formula & space group & case & theory & d$_{max}$ from Y to its first coordination shell [Å] & ΔV/V [%] \\
\hline
YAgSSe & P2$_{1}$ & at 8 GPa & HSE & 2.804 & -10.16 \\